DFT results

fully strained Al₀.₂₅Ga₀.₇₅N epilayer on GaN(0001), Ga atom (bonded to 3 N at 1.94 Å; 2.0 Å from the defect's centre; 6.1 Å into the Al0.25Ga0.75N from the interface at the N face (000-1) of GaN) at an N vacancy (charge +1; 6.1 Å into the Al0.25Ga0.75N from the interface at the Ga face (0001) of GaN) in a stack
functional: r2SCAN ΔSCF on HSE06 geometries
remark: atoms' shifts narrowly missed their lab check; one small model of the interface; the alloy is an ordered stand-in
Ga 2p core-level shift (CLS) referenced to the same atom in the defect-free cell: 0.50 eV

amorphous In-Ga-Zn oxide (In:Ga:Zn = 3:1:1), Ga atom (neighbours O at 1.83, 1.88, 2.08 and 2.25 Å; H at 1.66 Å; nearest metal In at 3.09 Å; 1.66 Å from the defect) at an O vacancy holding one H (charge +1; as H on metal; the missing O was bonded to 2 In and 1 Ga; nearest metals Ga at 1.8 Å, In at 2.1 Å, In at 2.6 Å, In at 3.2 Å and In at 3.7 Å)
functional: r2SCAN ΔSCF
remark: not checked against measurements; a learned potential made the glass; without the cell's charged background, about 0.2 eV higher per unit of positive charge
core-electron binding energy shift ΔCEBE of Ga 2p from the Ga mean in the defect-free film: 0.61 eV

amorphous oxide with a metal composition of In:Ga:Zn = 5:1:3, Ga atom (neighbours O at 1.89, 1.91, 1.98 and 2.11 Å; H at 1.61 Å; nearest metal In at 2.99 Å; 1.61 Å from the defect) at an O vacancy with one H 3.8 Å away (charge -1; as H on metal; the missing O was bonded to 1 Ga and 2 Zn; the metals nearest to the vacant site are In at 1.6 Å, In at 1.8 Å, Zn at 1.9 Å, Zn at 3.5 Å and In at 3.6 Å)
functional: r2SCAN ΔSCF
remark: not checked against measurements; a learned potential made the glass; it may ionize in a larger cell; metals trap two of the electrons, and in HSE06 such forms are almost never as stable as charge +1; without the cell's charged background, about 0.2 eV higher per unit of positive charge
core-electron binding energy shift ΔCEBE of Ga 2p from the Ga mean in the defect-free film: 0.33 eV

amorphous oxide with a metal composition of In:Ga:Zn = 2:3:1, Ga atom (neighbours O at 1.89, 1.91, 1.94, 1.94 and 2.19 Å; nearest metal Ga at 3.05 Å), pristine, quenched model 5
functional: LAK ΔSCF on r2SCAN geometries
remark: not checked against measurements; a learned potential made the glass
core-electron binding energy shift ΔCEBE of Ga 2p from the Ga mean in the defect-free film: 0.31 eV

alpha-alumina [R3̄c, #167], Ga–Si complex (Ga_{Al}–Si_{Al}), charge -1, atom: Ga with 6 O at 2.10 to 2.58 Å, part of the defect
functional: r2SCAN ΔSCF
remark: such values missed their lab check, which had only other elements
Ga 2p core-level shift with respect to Ga_Al in the 0 charge state: -2.56 eV
Ga 2p BE shift due to initial-state effects, relative to the Ga-on-Al defect at q = 0: -2.18 eV
Ga 2p XPS shift due to final-state effects (referenced to gallium substituting for aluminum in the 0 charge state): -0.38 eV

a-InGaZnO₄ (cooling rate 3 K/ps), Ga atom (with a share of the trapped electrons; neighbours O at 1.89, 1.95 and 1.95 Å; nearest metal In at 2.66 Å; 1.56 Å from the defect) at an O vacancy holding one H (charge -1; as H on metal; the missing O was bonded to 1 In, 1 Ga and 1 Zn; nearest metals Ga at 1.6 Å, In at 1.9 Å, Zn at 1.9 Å, Ga at 3.2 Å and In at 3.5 Å)
functional: HSE06 ΔSCF on r2SCAN geometries
remark: not checked against measurements; a learned potential made the glass; metals trap two of the electrons, and in HSE06 such forms are almost never as stable as charge +1; includes a lasting rearrangement of the glass; without the cell's charged background, about 0.2 eV higher per unit of positive charge
core-electron binding energy shift ΔCEBE of Ga 2p from the Ga mean in the defect-free film: -0.16 eV

amorphous oxide with a metal composition of In:Ga:Zn = 1:3:6, metal atom (of those within 4 Å) whose 1s level changes most at an O vacancy (charge +2)
functional: LAK ΔSCF on r2SCAN geometries
remark: not checked against measurements; a learned potential made the glass; without the cell's charged background, about 0.2 eV higher per unit of positive charge; most sites include a lasting rearrangement of the glass
mean Ga 2p core-level binding-energy shift over 7 Ga sites (relative to the Ga mean in the defect-free film): 0.42 eV
lowest Ga 2p binding energy shift among 7 Ga sites with respect to the Ga average in the defect-free film: -0.20 eV
shift in Ga 2p core-electron binding energy (ΔCEBE) from the Ga average of the film without defects, maximum of 7 gallium sites: 0.76 eV
mean In 3d core-level binding-energy shift over 6 In sites (relative to the In mean in the defect-free film): 0.48 eV
lowest In 3d binding energy shift among 6 In sites with respect to the In average in the defect-free film: 0.12 eV
shift in In 3d core-electron binding energy (ΔCEBE) from the In average of the film without defects, maximum of 6 indium sites: 0.69 eV

amorphous Al2O3 on amorphous In3GaZn2O8, Ga atom (bonded to 4 O at 1.80 to 1.91 Å; 2.5 Å from the defect's centre; 0.5 Å into the amorphous In3GaZn2O8 from the interface) at an O vacancy with added F (charge +1; 1.8 Å into the amorphous Al2O3 from the interface) in a stack
functional: r2SCAN ΔSCF on HSE06 geometries
remark: atoms' shifts narrowly missed their lab check; one small model of the interface; includes a wider rearrangement of the stack
Ga 2p core-level shift (CLS) referenced to the same atom in the defect-free cell: 0.31 eV

amorphous In-Ga oxide (In:Ga = 1:5), nearest metal to an H on metal at an O vacancy holding one H (charge +1)
functional: HSE06 ΔSCF on r2SCAN geometries
remark: not checked against measurements; a learned potential made the glass; without the cell's charged background, about 0.2 eV higher per unit of positive charge; some sites aren't minima in HSE06; some sites include a lasting rearrangement of the glass
mean Ga 2p core-level binding-energy shift over 24 Ga sites (relative to the Ga mean in the defect-free film): 0.09 eV
lowest Ga 2p binding energy shift among 24 Ga sites with respect to the Ga average in the defect-free film: -0.51 eV
shift in Ga 2p core-electron binding energy (ΔCEBE) from the Ga average of the film without defects, maximum of 24 gallium sites: 0.82 eV
site-averaged gallium 2p core-electron binding energy shift (ΔCEBE) for the 16 sites bonded to 3 oxygen and 1 hydrogen atoms, relative to the gallium mean in the defect-free film: 0.09 eV
site-averaged gallium 2p core-electron binding energy shift (ΔCEBE) for the 8 sites bonded to 4 oxygen and 1 hydrogen atoms, relative to the gallium mean in the defect-free film: 0.10 eV

a-InGaO (In:Ga = 1:2), Ga atom (with a share of the trapped electrons; neighbours O at 1.83, 1.84 and 1.92 Å; nearest metal In at 2.54 Å; 3.7 Å from the defect) at interstitial H (charge -1; as a hydroxyl; nearest metals Ga at 2.4 Å, Ga at 2.4 Å, Ga at 2.5 Å, In at 2.6 Å and Ga at 3.1 Å)
functional: LAK ΔSCF on r2SCAN geometries
remark: not checked against measurements; a learned potential made the glass; metals trap two of the electrons, and in HSE06 such forms are almost never as stable as charge +1; includes a lasting rearrangement of the glass; without the cell's charged background, about 0.2 eV higher per unit of positive charge
core-electron binding energy shift ΔCEBE of Ga 2p from the Ga mean in the defect-free film: -0.66 eV

a-GaZnO (Ga:Zn = 2:1), Ga atom (neighbours O at 1.87, 1.90, 1.92, 1.95 and 2.09 Å; nearest metal Ga at 2.94 Å; 2.3 Å from the defect) at interstitial H (charge +1; as a hydroxyl; nearest metals Ga at 2.3 Å, Zn at 2.5 Å, Zn at 2.5 Å, Ga at 2.9 Å and Ga at 3.1 Å)
functional: r2SCAN ΔSCF
remark: not checked against measurements; a learned potential made the glass; without the cell's charged background, about 0.2 eV higher per unit of positive charge
core-electron binding energy shift ΔCEBE of Ga 2p from the Ga mean in the defect-free film: 0.17 eV

Al2O3 on Ga-terminated GaAs(001), Ga atom (bonded to 1 O at 1.85 Å and 2 As at 2.35 to 2.40 Å; 0.0 Å from the defect's centre; 1.1 Å into the GaAs from the interface) at a Ga dangling bond (backed by two As and one O) (charge +1; 1.1 Å into the GaAs from the interface) in a stack
functional: HSE06 ΔSCF
remark: atoms' shifts narrowly missed their lab check; one small model of the interface
shift in the gallium 2p core-electron binding energy from its mean inside the pristine GaAs: 1.02 eV

a-GaZnO (Ga:Zn = 1:1), Ga atom (neighbours O at 1.86, 1.87, 1.88, 2.09 and 2.15 Å; nearest metal Zn at 2.90 Å; 2.61 Å from the defect) at interstitial H (charge +1; as a hydroxyl; nearest metals Ga at 2.4 Å, Zn at 2.6 Å, Zn at 2.6 Å, Ga at 2.6 Å and Zn at 2.7 Å)
functional: r2SCAN ΔSCF
remark: not checked against measurements; a learned potential made the glass; without the cell's charged background, about 0.2 eV higher per unit of positive charge
core-electron binding energy shift ΔCEBE of Ga 2p from the Ga mean in the defect-free film: 0.52 eV

GaP (gallium phosphide), N–S complex (N_{P}–S_{P}), charge +1, atom: Ga with 1 N at 2.02 Å, 2 P at 2.37 Å and 1 S at 2.52 Å, 2.0 Å from the defect
functional: PBEsol ΔSCF on r2SCAN geometries
remark: such values missed their lab check, which had only other elements; one k-point can split like atoms by about 0.3 eV
Ga 2p XPS chemical shift relative to the defect-free host: 0.85 eV

Si₃N₄/GaN (polar faces), Ga atom (bonded to 3 N at 1.95 to 1.99 Å and 1 Ga at 2.84 Å; 1.9 Å from the defect's centre; 6.0 Å into the GaN from the interface at the Ga face (0001) of GaN) at an N vacancy (charge 0; spin moment 1 μB; 6.0 Å into the GaN from the interface at the N face (000-1) of GaN) in a stack
functional: PBEsol ΔSCF on HSE06 geometries
remark: atoms' shifts narrowly missed their lab check; one small model of the interface; the mean of any spin-split line
shift in the gallium 2p core-electron binding energy from its mean inside the pristine GaN: -0.26 eV

amorphous Al2O3 on amorphous InGaZnO4, Ga atom (bonded to 3 O at 1.80 to 1.82 Å and 1 S at 2.25 Å; bonded to the added S; 1.0 Å into the amorphous InGaZnO4 from the interface) at an O vacancy with added S (charge 0; 1.6 Å into the amorphous InGaZnO4 from the interface) in a stack
functional: HSE06 ΔSCF
remark: atoms' shifts narrowly missed their lab check; one small model of the interface
Ga 2p core-level shift (CLS) referenced to the same atom in the defect-free cell: 0.41 eV

a-GaZnO (Ga:Zn = 1:5), Ga atom (neighbours O at 1.84, 1.84 and 1.85 Å; H at 1.67 Å; nearest metal Zn at 3.04 Å; 1.67 Å from the defect) at an O vacancy holding one H (charge +1; as H on metal; the missing O was bonded to 1 Ga and 2 Zn; nearest metals Ga at 1.7 Å, Zn at 1.9 Å, Zn at 2.1 Å, Ga at 3.2 Å and Zn at 3.2 Å)
functional: HSE06 ΔSCF on r2SCAN geometries
remark: not checked against measurements; a learned potential made the glass; without the cell's charged background, about 0.2 eV higher per unit of positive charge
core-electron binding energy shift ΔCEBE of Ga 2p from the Ga mean in the defect-free film: 0.51 eV

beta-gallium oxide, Ni incorporated on the Ga sublattice (Ni_{Ga}), charge +1, on the Ga site with 6 O at 1.94 to 2.07 Å, atom: Ga with 6 O at 1.92 to 2.11 Å, 3.1 Å from the defect
functional: PBEsol ΔSCF on r2SCAN geometries
remark: such values missed their lab check, which had only other elements
ΔEB(Ga 2p) relative to the same site in the perfect lattice: 0.35 eV
Ga 2p core-level shift with respect to the site-averaged pristine bulk value: 0.28 eV

wurtzite GaN [P63mc], Sc on Ga's site next to a vacancy of Ga, charge -3, atom: Ga with 4 N at 1.84 to 2.00 Å, 3.1 Å from the defect
functional: HSE06 ΔSCF on r2SCAN geometries
remark: such values missed their lab check, which had only other elements
Ga 2p XPS chemical shift relative to the defect-free host: -1.41 eV

Al₂O₃/GaN(0001) interface, Ga atom (bonded to 1 O at 1.85 Å and 2 N at 1.90 to 1.91 Å; 2.3 Å from the defect's centre; 0.6 Å into the GaN from the interface at the Ga face (0001) of GaN) at an N vacancy with added F (charge +2; 1.3 Å into the GaN from the interface at the Ga face (0001) of GaN) in a stack
functional: PBEsol ΔSCF on HSE06 geometries
remark: atoms' shifts narrowly missed their lab check; one small model of the interface; the glass has partly ordered
shift in the gallium 2p core-electron binding energy from its mean inside the pristine GaN: 1.82 eV
Ga 2p binding energy shift due to initial-state effects, relative to the line averaged over the GaN interior before the defect is introduced: 1.53 eV
screening contribution to the Ga 2p core-level shift, referenced to the average inside the GaN without the defect: 0.29 eV

a-Al₂O₃-coated a-InGa₃Zn₂O₈, Ga atom (bonded to 4 O at 1.85 to 1.92 Å and 1 H at 1.95 Å; bonded to the added H; 1.0 Å into the amorphous InGa3Zn2O8 from the interface) at an O vacancy with added 2 H (charge +2; 0.1 Å into the amorphous Al2O3 from the interface) in a stack
functional: PBEsol ΔSCF on HSE06 geometries
remark: atoms' shifts narrowly missed their lab check; one small model of the interface; includes a wider rearrangement of the stack
Ga 2p core-level shift (CLS) referenced to the same atom in the defect-free cell: 0.15 eV
Ga 2p ΔBE, initial-state part (with defect minus without, same atom): 0.27 eV
final-state contribution to the Ga 2p core-level shift relative to the same atom without the defect: -0.12 eV

a-InGaO (In:Ga = 2:1), Ga atom (neighbours O at 1.83, 1.89 and 1.90 Å; H at 1.53 Å; nearest metal Ga at 2.88 Å; 1.53 Å from the defect) at interstitial H (charge -1; as H on metal; nearest metals Ga at 1.5 Å, In at 2.5 Å, Ga at 2.6 Å, Ga at 3.1 Å and In at 3.4 Å)
functional: HSE06 ΔSCF on r2SCAN geometries
remark: not checked against measurements; a learned potential made the glass; usually not the lowest form at this charge; includes a lasting rearrangement of the glass; without the cell's charged background, about 0.2 eV higher per unit of positive charge
core-electron binding energy shift ΔCEBE of Ga 2p from the Ga mean in the defect-free film: -0.04 eV

amorphous oxide with a metal composition of In:Ga:Zn = 1:4:1, Ga atom (neighbours O at 1.83, 1.90, 1.94, 1.99 and 2.05 Å; nearest metal Ga at 2.89 Å; 2.41 Å from the defect) at interstitial H (charge +1; as a hydroxyl; nearest metals Ga at 2.4 Å, Ga at 2.4 Å, Ga at 2.8 Å, Zn at 3.0 Å and Ga at 3.1 Å)
functional: r2SCAN ΔSCF
remark: not checked against measurements; a learned potential made the glass; without the cell's charged background, about 0.2 eV higher per unit of positive charge
core-electron binding energy shift ΔCEBE of Ga 2p from the Ga mean in the defect-free film: 0.18 eV

monoclinic zirconia, Ga–Si complex (Ga_{Zr}–Si_{Zr}), charge -1, atom: Ga with 6 O at 1.92 to 2.09 Å, part of the defect
functional: HSE06 ΔSCF on r2SCAN geometries
remark: such values missed their lab check, which had only other elements
Ga 2p core-level shift with respect to Ga_Zr in the -1 charge state: -0.08 eV

amorphous oxide with a metal composition of In:Ga:Zn = 3:2:1, Ga atom (neighbours O at 1.83, 1.85, 1.87 and 1.90 Å; nearest metal In at 3.11 Å; 2.25 Å from the defect) at interstitial H (charge +1; as a hydroxyl; nearest metals Ga at 2.2 Å, Ga at 2.4 Å, Zn at 2.5 Å, In at 3.0 Å and In at 3.0 Å)
functional: LAK ΔSCF on r2SCAN geometries
remark: not checked against measurements; a learned potential made the glass; without the cell's charged background, about 0.2 eV higher per unit of positive charge
core-electron binding energy shift ΔCEBE of Ga 2p from the Ga mean in the defect-free film: 0.64 eV

amorphous oxide with a metal composition of In:Ga:Zn = 1:3:2, Ga atom (neighbours O at 1.81, 1.86, 1.87 and 1.90 Å; nearest metal Ga at 3.09 Å), pristine, quenched model 6
functional: LAK ΔSCF on r2SCAN geometries
remark: not checked against measurements; a learned potential made the glass
core-electron binding energy shift ΔCEBE of Ga 2p from the Ga mean in the defect-free film: -0.06 eV

GaAs (gallium arsenide), Ga–Zn complex (Ga_{As}–Zn_{Ga}), charge -1, atom: Ga with 3 Ga at 2.38 Å and 1 Zn at 3.07 Å, part of the defect
functional: PBEsol ΔSCF on r2SCAN geometries
remark: such values missed their lab check, which had only other elements; one k-point can split like atoms by about 0.3 eV; less sure, as charge may have moved towards the hole
Ga 2p XPS chemical shift relative to the defect-free host: -0.98 eV

amorphous oxide with a metal composition of In:Ga:Zn = 1:2:1, Ga atom (with a share of the trapped electrons; neighbours O at 1.87, 1.88 and 1.91 Å; nearest metal Ga at 2.70 Å; 1.58 Å from the defect) at an O vacancy (charge 0; the missing O was bonded to 1 In and 2 Ga; nearest metals Ga at 1.5 Å, Ga at 1.6 Å, In at 2.3 Å, Zn at 2.9 Å and Zn at 2.9 Å)
functional: r2SCAN ΔSCF
remark: not checked against measurements; a learned potential made the glass
core-electron binding energy shift ΔCEBE of Ga 2p from the Ga mean in the defect-free film: -0.64 eV

a-GaZnO (Ga:Zn = 5:1), Ga atom (neighbours O at 1.84, 1.84 and 1.86 Å; H at 1.62 Å; nearest metal Ga at 3.05 Å; 1.62 Å from the defect) at an O vacancy with one H 2.2 Å away (charge -1; as H on metal; the missing O was bonded to 2 Ga and 1 Zn; the metals nearest to the vacant site are Ga at 1.6 Å, Ga at 1.7 Å, Zn at 2.4 Å, Ga at 3.0 Å and Ga at 3.1 Å)
functional: r2SCAN ΔSCF
remark: not checked against measurements; a learned potential made the glass; metals trap two of the electrons; without the cell's charged background, about 0.2 eV higher per unit of positive charge
core-electron binding energy shift ΔCEBE of Ga 2p from the Ga mean in the defect-free film: 0.40 eV

HfZrO4 [Pc], Ga on Hf's site next to Ga on Hf's site, polar orthorhombic phase, Hf and Zr in alternate (001) planes, charge -2, atom: Ga with 6 O at 1.92 to 2.26 Å, part of the defect
functional: HSE06 ΔSCF on r2SCAN geometries
remark: such values missed their lab check, which had only other elements
Ga 2p core-level shift with respect to Ga_Hf in the -1 charge state: -0.45 eV

amorphous In-Ga-Zn oxide (In:Ga:Zn = 1:1:4), Ga atom (neighbours O at 1.83, 1.85 and 1.87 Å; H at 1.63 Å; nearest metal Zn at 2.97 Å; 1.63 Å from the defect) at an O vacancy holding two H (charge 0; as two H on metals; the missing O was bonded to 1 In, 1 Ga and 2 Zn; nearest metals Ga at 1.8 Å, Zn at 2.1 Å, In at 2.4 Å, Zn at 2.6 Å and Ga at 3.3 Å)
functional: LAK ΔSCF on r2SCAN geometries
remark: not checked against measurements; a learned potential made the glass
core-electron binding energy shift ΔCEBE of Ga 2p from the Ga mean in the defect-free film: 0.34 eV

GaSb (gallium antimonide), vacancy–H complex (V_{Sb}–Hᵢ), charge +2, atom: Ga with 1 H at 1.59 Å and 3 Sb at 2.66 Å, 1.6 Å from the defect
functional: PBEsol ΔSCF on r2SCAN geometries
remark: such values missed their lab check, which had only other elements; one k-point can split like atoms by about 0.3 eV
Ga 2p XPS chemical shift relative to the defect-free host: 0.19 eV